Calculations on tetragonal Al1 Pd1 Pt2 [#123] with HSE06 hybrid DFT yield a DOS within ~0.2 eV of EF of 0.521 states/eV per atom and a mean Fermi speed of 5.835 10⁵ m/s.
Calculations on La2AgAuSn4 [Amm2] with SG4 yield a mean atomic volume of 24.8 Å3/atom.
With HSE06 hybrid DFT, we obtain for trigonal As1 B2 In2 P3 [#156] a mean atomic volume of 17.5 Å3/atom.
Calculations on cubic Cu3 Mg1 [#221] with r2SCAN meta-GGA yield a DOS within ~0.2 eV of EF of 0.296 states/eV per atom, an isotropic shear modulus μ (Hill approximation) of 47.16 GPa, a Hill-averaged Young's modulus of 124.1 GPa, a c11 of 143.8 GPa, a c12 of 96.13 GPa and a c44 of 74.23 GPa.